## hexagonal gallium nitride [P6₃mc], cleavage through a sheet of Sc on Ga sites in the (10-10) plane, wurtzite-type, 1 Sc per 4 planar primitive cells (1.51 at./nm²), electrically neutral cell, fracture through the 1.84 Å gap between atomic planes, Ga and N in the outermost layer of each face
r2SCAN+rVV10 on r2SCAN geometries results
remark: not checked against measurements
segregation energy per Sc atom from the bulk to the relaxed fracture surface (negative for an embrittler): -0.53 eV
relative change in relaxed work of separation with respect to the pure crystal: -3.1 %
relaxed work of separation W_sep (both surfaces combined): 4.00 J/m2

## formation of NO* and N* from N₂O* on the Mo(110) slab with EtCp preadsorbed at a surface density of 2.3 nm⁻², periodic surface cell of 1.75 square nanometres
RPBE//rev-vdW-DF2 results
remark: not checked against measurements; an adsorbed state may be short-lived; it may split as it lands
ΔE_rxn (species adsorbed separately): -1.77 eV

## initially bare Ru(10-10), after adsorbing 4.4 Br per nm², reaction 1/2 Br2(g) → Br(surface), 0.92 nm² cell
RPBE//r2SCAN+rVV10 results
remark: r2SCAN+rVV10 missed its lab check; r2SCAN+rVV10's magnetism here may be an artefact
mean energy change of the reaction on going from zero to this coverage: -2.06 eV
coverage-averaged reaction energy, 2.2 nm⁻² → this coverage: -2.07 eV

## splitting of the germanium model compound Ge(OH)₃-GeH₃ at the Ge-Ge bond by the NH₂O⁻ anion in water, 3 extra explicit H2O, [etchant] = 1 M, associative pathway
B3LYP-D4/C-PCM results
remark: this method missed its lab check; ωB97M-V's barriers for Ge and SiGe are far above those from measured etch rates
ΔG at 25 °C from the lower to the upper of the two points defining the ωB97M-V barrier: 99.1 kJ/mol

## amorphous oxide of Ga and Zn in the atomic ratio 1:1, Zn atom (with a share of the trapped electrons; neighbours O at 1.89 and 2.01 Å; nearest metal Ga at 2.32 Å; 2.31 Å from the defect) at interstitial H (charge -1; as a hydroxyl; nearest metals Zn at 2.3 Å, Zn at 2.4 Å, Ga at 2.6 Å, Zn at 2.9 Å and Ga at 2.9 Å)
LAK on r2SCAN geometries results
remark: such values missed their lab check; a learned potential made the glass; metals trap two of the electrons; includes a lasting rearrangement of the glass
⁶⁷Zn NQCC (C_Q): 47.8 MHz
quadrupolar asymmetry parameter η_Q: 0.66

## cubic germanium [Fd3̄m], Te on Ge's site at the 90° Shockley partial, Burgers vector 1/6⟨112⟩, line along ⟨110⟩, glide plane (111), core structure: glide set, with the double-period reconstruction, one defect per 16.1 Å of line
HSE06 on r2SCAN geometries results
remark: not checked against measurements; an electronic state is unsure
equilibrium charge state q at the dislocation core for E_F = E_VBM + E_g/2: 1 e
thermodynamically stable defect charge state in bulk, midgap Fermi level: 2 e
(+2/+1) transition level above the bulk valence band maximum for the defect at the dislocation core: 0.10 eV
(+1/0) transition level above the bulk valence band maximum for the defect at the dislocation core: 0.40 eV
charge transition level ε(+2/+1) in the bulk, relative to the VBM: 0.60 eV

## gas-phase protolysis Ru(CH2CHCH2)2(cod) + HCOOH → Ru(CH2CHCH2)(HCOO)(cod) + CH3CHCH2, cod: 1,5-cyclooctadiene
ωB97X-D3(BJ) results
entropy change of the reaction at 298 K and 1 bar: 29.1 J/(mol K)
ΔZPE of reaction: -5.1 kJ/mol

## gas-phase ion-pair formation e⁻ + Si(NMe2)3(OEt) → Si(NMe2)2(OEt)⁻ + NMe2⁺ (rearranged) + e⁻
B2GP-PLYP-D3(BJ)//ωB97X-D3(BJ) results
remark: not checked against measurements
thermochemical threshold E_th(0 K): 8.95 eV

## clean Ti(0001) surface, C atom (in C4H10NSi; bonded to 2 H and Si, and to 3 Ti of the surface) of reacted SiMe2(NMe2)2 (split into C4H10NSi (on Ti), 2 × H (on Ti) and C2H6N (on Ti)), θ = 0.84 nm⁻²
RPBE ΔSCF on r2SCAN+rVV10 geometries results
remark: not checked against measurements; other products may be lower
work-function-corrected C 1s BE shift (adsorbate-free surface Φ added) relative to C bonded to 3 H and Si in gas-phase Me2Si(NMe2)2: -1.50 eV

## gaseous HfF4(NCMe), name: (acetonitrile)tetrafluorohafnium
G0W0@ωB97X-D3(BJ)//ωB97X-D3(BJ) results
remark: not checked against measurements
binding energy of the occupied level numbered 1 from the HOMO, degenerate sets counted once: 13.8 eV
binding energy of the occupied level numbered 2 from the HOMO, degenerate sets counted once: 14.1 eV
binding energy of the occupied level numbered 3 from the HOMO, degenerate sets counted once: 14.2 eV
binding energy of the occupied level numbered 4 from the HOMO, degenerate sets counted once: 14.3 eV
binding energy of the occupied level numbered 5 from the HOMO, degenerate sets counted once: 14.7 eV
binding energy of the occupied level numbered 6 from the HOMO, degenerate sets counted once: 15.1 eV

## rock-salt magnesium oxide, Hf_Mg center, charge +1, spin 1/2, about D4h symmetry, nucleus: Hf with 6 O at 2.08 to 2.17 Å, part of the defect and with the most spin
HSE results
remark: hardly checked against measurements for such a metal; the orbital term is left out, and may be large; the isotropic part lacks core polarization
isotropic hyperfine coupling constant of ¹⁷⁷Hf: -102 MHz
¹⁷⁷Hf anisotropic hyperfine parameter b (A∥ = a + 2b): -18.1 MHz

## PtCl₂(CO)₂(ads) → PtCl(CO)₂(ads) + Cl(ads) on Si-terminated PtSi(011), axes b < a < c, at an Pt precoverage of 17.7 nm⁻², periodic surface cell of 1.58 square nanometres
r2SCAN+rVV10//rev-vdW-DF2 results
remark: the same calculation in rev-vdW-DF2 missed its lab check on clean surfaces' barriers; the surface itself rearranges
transition-state energy relative to the gas-phase reactant: -2.73 eV

## a-In-Ga-Zn-O (In:Ga:Zn = 1:3:2) containing an O_i defect, E_F − E_CBM = 0, Δμ = 0 with respect to ½O₂
r²SCAN results
remark: a learned potential made the glass; not checked against measurements, and a related check on crystals missed
σ of the defect formation energy E^f over all sampled sites for q = -2: 0.41 eV

## amorphous HfO₂ on single-layer WSe₂, O atom (bonded to 3 Hf at 2.07 to 2.19 Å; 4.1 Å from the defect's centre; 3.0 Å into the amorphous HfO2 from the interface) at an O vacancy (charge +2; 1.5 Å into the amorphous HfO2 from the interface) in a stack
PBEsol ΔSCF on HSE06+D3(BJ) geometries results
remark: atoms' shifts narrowly missed their lab check; one small model of the interface; includes a wider rearrangement of the stack
O 1s chemical shift from the average binding energy in the bulk-like region of the amorphous HfO₂ in the absence of the defect: 0.15 eV
O 1s core-level shift in the initial-state approximation, relative to the average for atoms inside the amorphous HfO₂ in the absence of the defect: 0.20 eV
final-state shift ΔE_FS(O 1s) vs. the mean line inside a-HfO₂ without the defect: -0.05 eV

## a-InGaZnO (In:Ga:Zn = 4:2:3), O atom (bonded to 2 In and 2 Zn; 3.87 Å from the defect) at interstitial H (charge +1; as a hydroxyl; nearest metals In at 2.6 Å, In at 2.7 Å, In at 2.8 Å, In at 2.9 Å and Ga at 3.1 Å)
HSE06 on r2SCAN geometries results
remark: such values missed their lab check; a learned potential made the glass
¹⁷O quadrupole coupling constant (C_Q): 2.58 MHz

## SiH2Cl2 adsorbed on Si-terminated TaSi2(10-12) precovered with 11.8 Si per nm², 1.53 nm² cell
RPBE//rev-vdW-DF2 results
remark: the same calculation in rev-vdW-DF2 missed its lab check on clean surfaces
surface binding energy of the adsorbate, E_b (negative if bound): 0.30 eV

## amorphous oxide of Ga and Zn in the atomic ratio 1:2, O atom (bonded to 4 Zn; 2.96 Å from the defect) at interstitial H (charge -1; as H on metal; nearest metals Zn at 1.6 Å, Zn at 1.8 Å, Ga at 3.2 Å, Ga at 3.4 Å and Zn at 3.5 Å)
r²SCAN results
remark: not checked against measurements; a learned potential made the glass; usually not the lowest form at this charge; includes a lasting rearrangement of the glass; without the cell's charged background, about 0.2 eV higher per unit of positive charge; with the core hole its sign may differ
initial-state O 1s binding energy relative to the average for oxygen in the defect-free film: -0.22 eV
initial-state oxygen 1s core-electron binding energy minus that of the same atom without the defect: -0.47 eV

## adsorbed ClF₃ on the Si₀.₅Ge₀.₅(100)-2×1 surface with singly Cl-terminated dimers (one Cl per dimer atom), coverage 0.82 × 10¹⁴ cm⁻², molecular state
HSE06-D3//r2SCAN+rVV10 results
remark: not checked against measurements; one random arrangement of the alloy; at best metastable, as a reacted form is lower in r2SCAN+rVV10
adsorption energy, negative when adsorption is favourable: -0.23 eV

## Ir(EtCp)(cod) adsorbed on Ir(111) precovered with 5.6 CO per nm², 1.61 nm² cell, cod: 1,5-cyclooctadiene
rev-vdW-DF2 results
remark: this method missed its lab check on clean surfaces
surface binding energy of the adsorbate, E_b (negative if bound): -1.42 eV
change in E_ads with respect to the pristine surface (positive = less strongly bound): -0.08 eV

## amorphous oxide of Ga and Zn in the atomic ratio 5:1, Ga atom (bonded to 5 O; 3.13 Å from the defect) at an O vacancy holding one H (charge +1; as H on metal; the missing O was bonded to 3 Ga; nearest metals Ga at 1.9 Å, Ga at 2.0 Å, Ga at 2.3 Å, Ga at 3.4 Å and Ga at 3.4 Å)
r²SCAN results
remark: not checked against measurements; a learned potential made the glass; without the cell's charged background, about 0.2 eV higher per unit of positive charge; with the core hole its sign may differ
initial-state Ga 1s binding energy relative to the average for gallium in the defect-free film: 0.16 eV
initial-state gallium 1s core-electron binding energy minus that of the same atom without the defect: 0.07 eV

## InAl3P4 [P-43m], interstitial Ta, an ordered alloy
r2SCAN with HSE06 band edges results
remark: a lower state may be missing; spin-orbit coupling matters here, and is left out; less sure for a partly filled d or f shell; the host's gap may be too narrow
(2+/1+) defect level above the top of the valence band: 1.26 eV
(2+/1+) defect level below the bottom of the conduction band: 1.14 eV
(1+/0) defect level above the top of the valence band: 1.80 eV
(1+/0) defect level below the bottom of the conduction band: 0.61 eV

## gaseous BH(NEt2), name: (diethylamido)hydridoboron
G0W0@ωB97X-D3(BJ)//ωB97X-D3(BJ) results
remark: not checked against measurements
binding energy of the occupied level numbered 7 from the HOMO, degenerate sets counted once: 14.3 eV
binding energy of the occupied level numbered 8 from the HOMO, degenerate sets counted once: 14.6 eV
binding energy of the occupied level numbered 9 from the HOMO, degenerate sets counted once: 15.2 eV
binding energy of the occupied level numbered 10 from the HOMO, degenerate sets counted once: 15.5 eV
binding energy of the occupied level numbered 11 from the HOMO, degenerate sets counted once: 16.5 eV
binding energy of the occupied level numbered 12 from the HOMO, degenerate sets counted once: 17.5 eV

## Cl on N's site beside Cl on N's site in free-standing monolayer h-BN
rev-vdW-DF2 results
remark: not checked against measurements
formation energy when neutral (from Cl2 gas and N2 gas): 7.46 eV

## wurtzite AlN [P63mc], Ca on Al's site next to S on N's site, charge +1, spin 1/2, about Cs symmetry, nucleus: S with 3 Al at 2.18 to 2.19 Å and 1 Ca at 2.47 Å, part of the defect, 3.52 Å from the atom with the most spin
r2SCAN on HSE06 geometries results
remark: the isotropic part lacks core polarization
³³S Fermi contact hyperfine coupling: -0.64 MHz
³³S axial hyperfine coupling constant b (where A∥ = a + 2b): 0.35 MHz